## SiHOH(ads) → OH(ads) + SiH(ads) on Si-terminated t-MoSi2(112)
r2SCAN+rVV10//rev-vdW-DF2 results
remark: not checked against measurements; the surface itself rearranges
reaction energy at infinite separation of the adsorbed species: -0.38 eV

## the reaction Ta(NH2)Cl2* → Ta(HCl)(NH)Cl* on N-terminated ε-TaN(10-11)
rev-vdW-DF2 results
remark: this method puts whole depositions too far uphill
reaction energy at infinite separation of the adsorbed species: 1.64 eV

## otherwise H-covered Si(001)-2×1, reaction Cl* + H* → HCl(g) (recombinative desorption) at facing atoms of two dimer rows (Ge-Cl and Ge-H), 2.36 nm² cell
RPBE//r2SCAN+rVV10 results
remark: not checked against measurements; a state with two lone dangling bonds may have a lower, spin-polarized form
reaction energy with products at infinite separation: 2.00 eV

## elementary step CH3NCCH* + * → CH2NCCH* + H* on Ru(10-11)
r2SCAN+rVV10//rev-vdW-DF2 results
remark: not checked against measurements
reaction energy at infinite separation of the adsorbed species: -0.06 eV

## the reaction CHOH* → CH* + OH* on Si-terminated NiSi2(111)
rev-vdW-DF2 results
remark: not checked against measurements
reaction energy at infinite separation of the adsorbed species: -1.20 eV

## H atom transfer from adsorbed CH2NH to the Si-terminated C54-TiSi2(111) surface, leaving CHNH*
optB88-vdW//rev-vdW-DF2 results
remark: not checked against measurements
reaction energy at infinite separation of the adsorbed species: 0.10 eV

## pristine Mo(110), reaction [C5H7O2]* + Mo(C6H6)2 → [C5H7O2]Mo(C6H6)* + C6H6 at a full inhibitor layer of acetylacetone (enol) (bound by Hacac → C5H7O2* + ½ H2; 3.3 per nm²), 1.54 nm² cell
optB88-vdW//r2SCAN+rVV10 results
remark: not checked against measurements; a structure isn't fully relaxed; the separated products may be too high
net reaction energy with reactants and products at infinite separation: 1.73 eV

## RhCl(PF3)2* + B* → Rh(PF3)2* + BCl* step on the (111) surface of Rh
r2SCAN+rVV10//rev-vdW-DF2 results
remark: this method puts whole depositions too far uphill; the slab's lower magnetic state isn't used
reaction energy at infinite separation of the adsorbed species: -0.02 eV

## pristine Cu(111) surface, reaction Et* → CH2=CH2* + H* (ligand's decomposition on a metal; following C2H6 → Et* + H), 0.88 nm² cell
r2SCAN+rVV10 results
remark: not checked against measurements
net energy change on reaction, ΔE: 0.34 eV
reaction energy for forming the product at the most favorable site found: 0.06 eV

## α-cristobalite SiO2(101) with 4.9 single silanols per nm², reaction O-AlMe(OiPr)* + O → O-AlMe(OCMe2)* + OH (hydrogen abstraction by a radical; following O-H* + AlMe2(OiPr) → O-AlMe(OiPr)* + CH4; the grafted Al is bonded to one O and one OH of the surface), 1.63 nm² cell
r2SCAN+rVV10 results
remark: not checked against measurements
net reaction energy including product desorption, from separated reactants to separated products: -0.56 eV

## dissociation of adsorbed CH3OH into adsorbed CH3O and H on the Co/Si-terminated CoSi2(110) surface
r2SCAN+rVV10//rev-vdW-DF2 results
remark: not checked against measurements
reaction energy at infinite separation of the adsorbed species: -1.06 eV

## amorphous SiC:H dielectric whose H atomic fraction is 42% (represented by Si40C44H60), reaction Si-C + H2 → Si-H + H-C of one molecule with one Si-C bond, at one 1.97 Å bond picked for a low transition state, with the attacked Si bonded to 3 C and 1 Si, and the leaving C to 2 H and 2 Si at angles of 103°, 110° and 130° to the bond
r2SCAN+rVV10 results
remark: this method missed its lab check on reaction energies; the glass is a bond-switching model
overall reaction energy from the free gas molecule and guest-free glass to the product (negative if downhill): -0.32 eV

## amorphous phase of CaMgSi2O6, reaction Ca-O + H2O → Ca-OH + H-O of one molecule with one Ca-O bond, mean over 3 typical bonds
r2SCAN on r2SCAN+rVV10 geometries results
remark: the same calculation in r2SCAN+rVV10 missed its lab check on reaction energies; a learned potential made the glass; the search is unsure in glasses with a metal; many such bonds gave no path; at some sites the attacked bond doesn't fully break
overall reaction energy from the free gas molecule and guest-free glass to the product (negative if downhill): 0.65 eV

## reaction BOCH(CH2N(CH3)2)(CH3)* → dmap* + B* on Ni(111), dmap: 1-dimethylamino-2-propoxide
rev-vdW-DF2 results
remark: not checked against measurements
reaction energy at infinite separation of the adsorbed species: 1.35 eV

## amorphous Hf2Si2O5N2, reaction Hf-N + HF → Hf-F + H-N of one molecule with one Hf-N bond, at one 2.22 Å bond picked as typical, with the attacked Hf bonded to 3 O and 4 N, and the leaving N to 4 Hf at angles of 94°, 112° and 113° to the bond
PBE0-D3(BJ) on r2SCAN+rVV10 geometries results
remark: the same calculation in r2SCAN+rVV10 missed its lab check on reaction energies; a learned potential made the glass; other bonds change too; the search is unsure in glasses with a metal; the molecule splits at another bond first; the attacked bond doesn't fully break
overall reaction energy from the free gas molecule and guest-free glass to the product (negative if downhill): -0.53 eV

## the reaction OH* → H* + O* on Si-terminated TaSi2(10-12)
rev-vdW-DF2 results
remark: not checked against measurements; the surface itself rearranges
reaction energy at infinite separation of the adsorbed species: -0.73 eV

## hydroxylated monoclinic ZrO2(-111), with 2.3 terminal OH, 2.3 bridging OH and 2.3 H2O per nm², reaction O-H* + GaMe3 → O-GaMe2* + CH4 (first ligand exchange), 1.33 nm² cell
HSE06-D3(BJ)//r2SCAN+rVV10 results
remark: not checked against measurements
net reaction energy including product desorption, from separated reactants to separated products: -2.09 eV
reaction energy ΔE, separated reactants → adsorbed products (before desorption): -2.40 eV
desorption energy of the gaseous product: 0.31 eV

## Au(111) with 0.9 Br per nm² on its terrace, etch step *AuBr + *Br → AuBr2(g) (the Au is an adatom, and takes Br from the terrace), 1.16 nm² cell
r2SCAN+rVV10 results
remark: not checked against measurements
reaction energy to the adsorbed products, before desorption: -0.27 eV

## organosilicate glass (SiCOH) with one methyl group to three Si (modelled as Si30C10O55H30), reaction Si-CH3 + H2 → Si-H + CH4 of one molecule with one Si-CH3 bond, lowest found in a search over such bonds
rev-vdW-DF2 on r2SCAN+rVV10 geometries results
remark: the same calculation in r2SCAN+rVV10 missed its lab check on reaction energies; the glass is a bond-switching model
reaction energy ΔE (from the isolated molecule and bare glass, byproduct released as gas, negative if favorable): -0.16 eV

## elementary step CpAl(N(CH3)2)2* → CpAl(N(CH3)2)* + N(CH3)2* over Al3Sc(111) with mixed Al/Sc termination
RPBE//rev-vdW-DF2 results
remark: this method puts whole depositions too far uphill
reaction energy at infinite separation of the adsorbed species: -0.36 eV

## Si(111) capped by a monolayer of H, one on each topmost Si, etch step (*Si)GeH2F → *SiH + GeHF(g) (GeHF leaving), 1.15 nm² cell
r2SCAN+rVV10 results
remark: this method missed its lab check on desorption; other bonds change too
overall reaction energy to the desorbed products: 1.65 eV

## *CH3CH → *CH2CH + *H on Al3Ta(110) (Al-terminated)
RPBE//rev-vdW-DF2 results
remark: not checked against measurements
reaction energy at infinite separation of the adsorbed species: 0.76 eV

## amorphous Si3N4 with 4.3 NH2 and 4.3 NH per nm², reaction [C6H4N3]* + MoO2Cl2 → Cl* + [C6H4N3]MoO2Cl at a full inhibitor layer of benzotriazole (bound by benzotriazole + NH2* → C6H4N3* + NH3; 3.4 per nm²), less one molecule per cell,, 1.16 nm² cell
HSE06-D3(BJ)//r2SCAN+rVV10 results
remark: not checked against measurements; its edge-sharing tetrahedra may be unusually reactive; one patch of a glass that a learned potential made; the slab has a lower form
ΔEr for forming the adsorbed products from the non-interacting reactants: -0.42 eV
net reaction energy with reactants and products at infinite separation: 0.49 eV

## reaction Ir(EtCp)(chd)* → Ir(chd)* + (EtCp)* on Ir(111), chd: 1,3-cyclohexadiene
optB88-vdW//rev-vdW-DF2 results
remark: this method puts whole depositions too far uphill
reaction energy at infinite separation of the adsorbed species: -2.75 eV

## the reaction Co(iPr-dad)* → Co(CH3CH(CH3)NCHCNCH(CH3)CH3)* + H* on Co/Si-terminated CoSi(100), iPr-dad: 1,4-diisopropyl-1,4-diazabutadiene
r2SCAN+rVV10//rev-vdW-DF2 results
remark: this method puts whole depositions too far uphill; the energy of spin polarization is rev-vdW-DF2's; the slab's lower magnetic state isn't used
reaction energy at infinite separation of the adsorbed species: -0.21 eV

## the reaction CH3C(CH)CH2* → CH3C(C)CH2* + H* on Al-terminated RuAl(100)
r2SCAN+rVV10//rev-vdW-DF2 results
remark: not checked against measurements
reaction energy at infinite separation of the adsorbed species: 0.59 eV

## clean Si(001)-(2×1) under −1.5% biaxial strain, reaction C (second layer) + Si (top layer) → C (top layer) + Si (second layer) (direct exchange between the top two layers; the two bonded atoms swap places directly, with no adatom or vacancy to help), 2.29 nm² cell
r2SCAN+rVV10 results
remark: not checked against measurements; a bare dimer is flat rather than buckled in some state
net energy change on reaction, ΔE: -0.32 eV
reaction energy for forming the product at the most favorable site found: -0.48 eV

## SiHCH3* → CH3* + SiH* on Si-terminated Mo3Si(110)
rev-vdW-DF2 results
remark: not checked against measurements
reaction energy at infinite separation of the adsorbed species: 0.36 eV

## model native oxide of Cu: Cu2O(100), bridging OH coverage 5.6 per nm², reaction [C2H5O]* + Hf(NMe2)4 → NMe2* + [C2H5O]Hf(NMe2)3 (Hf(NMe2)4 = tetrakis(dimethylamido)hafnium) at a full inhibitor layer of ethanol (bound by EtOH + OH* → C2H5O* + H2O; 5.6 per nm²), less one molecule per cell,, 1.43 nm² cell
r2SCAN+rVV10 results
remark: not checked against measurements; other bonds change too
net reaction energy with reactants and products at infinite separation: 0.50 eV

## the reaction CH3CHCH2* → CH2CHCH2* + H* on Al/Co-terminated CoAl(110)
RPBE//rev-vdW-DF2 results
remark: not checked against measurements
reaction energy at infinite separation of the adsorbed species: -0.10 eV

## *SiClI → *SiCl + *I on NbSi2(10-12) (Si-terminated)
r2SCAN+rVV10//rev-vdW-DF2 results
remark: not checked against measurements
reaction energy at infinite separation of the adsorbed species: -1.10 eV

## reaction CH2CHC* → CHCHC* + H* on Si-terminated ZrSi2(021) (axes c < a < b)
RPBE//rev-vdW-DF2 results
remark: not checked against measurements
reaction energy at infinite separation of the adsorbed species: -0.43 eV